Computed values

Task: estimate the r²SCAN ΔSCF on r²SCAN+rVV10 geometries result for a surface Ga atom (bonded to 4 N, and to Ga of the adsorbate; 1.1 Å below the adsorbate-free surface's top heavy atom) beside reacted GaMe3 (split into CH3Ga (on Ga and N) and 2 × CH3 (on Ga)) on bare GaN (10$\bar{1}$0) substrate (surface coverage 1.01 nm⁻²) (remark: its lab check passed, but had no case like this; other products may be lower).
Answer: XPS chemical shift of Ga 2p3/2 from the substrate component 0.15 eV, initial-state contribution to the Ga 2p3/2 core-level shift relative to the substrate peak 0.17 eV and Ga 2p3/2 final-state shift vs. the substrate line -0.02 eV

Task: estimate the PBEsol ΔSCF on r²SCAN+rVV10 geometries result for a Ga atom (in CH3Ga; bonded to C, and to 3 O of the surface) of the adsorbed product of the step O-H* + O-GaMe2* → (O)2GaMe* + CH4 (earlier: GaMe3 binds at O-H and loses Me as CH4) on hydroxylated α-Al$_2$O$_3$ (0001) facet with bridge-bonded OH at a surface concentration of 15.3/nm² (surface coverage 0.73 nm⁻²) (remark: not checked against measurements; the product may have lower forms).
Answer: Ga 2p3/2 binding energy minus that of Ga bonded to 3 C in gaseous trimethylgallium -2.00 eV

Task: estimate the r²SCAN ΔSCF on r²SCAN+rVV10 geometries result for a Ga atom (in CH3Ga; bonded to C, and to 3 O of the surface) of the adsorbed product of the step O-H* + O-GaMe2* → (O)2GaMe* + CH4 (earlier: GaMe3 binds at O-H and loses Me as CH4) on amorphous InGaZnO4 with 6.9 OH per nm² (coverage 0.86 per nm²) (remark: its lab check passed, but had no case like this; one small patch, and a learned potential made the glass; the surface is metastable, as it has a lower form; the product may have lower forms).
Answer: XPS chemical shift of Ga 2p3/2 from the substrate component 0.51 eV, initial-state contribution to the Ga 2p3/2 core-level shift relative to the substrate peak 0.30 eV and Ga 2p3/2 final-state shift vs. the substrate line 0.21 eV

Task: estimate the HSE06 ΔSCF on r²SCAN+rVV10 geometries result for a surface Ga atom (bonded to 3 O, and to C of the adsorbate; 0.1 Å above the adsorbate-free surface's top heavy atom; one of 2 alike) beside reacted AlMe3 (split into C2H6Al (on Ga and O) and CH3 (on Ga)) on beta-Ga$_2$O$_3$ (010) (clean surface) (surface coverage 0.73 nm⁻²) (remark: its lab check passed, but had no case like this; the surface is metastable, as it has a lower form; other products may be lower).
Answer: XPS chemical shift of Ga 2p3/2 from the substrate component -0.31 eV

Q: What does r²SCAN ΔSCF on r²SCAN+rVV10 geometries give for a Ga atom (bonded to 3 C, and to N of the surface) of intact adsorbed GaEt3 on bare AlN(10-10) (coverage 1.08 per nm²) (remark: not checked against measurements; at best metastable, as a reacted form is lower)?
A: The core-electron binding-energy shift, Ga 2p3/2, relative to Ga bonded to 3 C in GaEt3 gas is -0.95 eV, the initial-state part of the Ga 2p3/2 shift (relative to Ga bonded to 3 C in gaseous GaEt3) is 0.35 eV and the final-state (screening) part of the Ga 2p3/2 shift (relative to Ga bonded to 3 C in gaseous GaEt3) is -1.30 eV.

Task: estimate the HSE06 ΔSCF on r²SCAN+rVV10 geometries result for a surface Ga atom (bonded to 3 As, and to Cl of the adsorbate; 0.2 Å below the adsorbate-free surface's top heavy atom) beside reacted SiHCl3 (split into Cl2HSi (on As) and Cl (on Ga)) on bare GaAs (110) substrate (surface coverage 0.74 nm⁻²) (remark: its lab check passed, but had no case like this; other products may be lower).
Answer: XPS chemical shift of Ga 2p3/2 from the substrate component 0.17 eV